| compound | case | method | remark | Fermi-level-independent charge state in the band gap of amorphous InGaZnO4 [e] |
|---|---|---|---|---|
| near-interface Ti_Ga in an a-HfO2/a-InGaZnO4 stack | distance from interface 1 into the amorphous InGaZnO4: 2.9 Å | TASK | one site in one model; shallow levels aren't counted | 1 |
| O vacancy with 2 N replacing 2 neighboring O near the a-SiO2/a-InGaZnO4 interface (model 2) | distance from interface 1 into the amorphous InGaZnO4: 6.6 Å | DFT-r2SCAN | one site in one model; shallow levels aren't counted; involves a charge at which two N have bonded as N2 or its anion; includes a wider rearrangement of the stack | 6 |